According to r2SCAN+rVV10, the reaction Cu* + N2H4(g) → Cu(N2H4)* at a top Cu atom (originally bonded to 3 Cl) on CuCl(110) (1.60 nm² cell) (remark: not checked against measurements; the whole slab distorted, so it may not be the real surface) has an energy change on ligand uptake of -1.06 eV. At the rev-vdW-DF2//r2SCAN+rVV10 level, the reaction Al(SCH3)2* + F* + CH3SH(g) → Al(SCH3)3* + HF(g) at a top Al atom (originally bonded to 6 F) on α-AlF3(01-12) at its sixfold-coordinated site (1.92 nm² cell) (remark: not checked against measurements; a state may be metastable) shows an energy change on ligand uptake of 1.74 eV.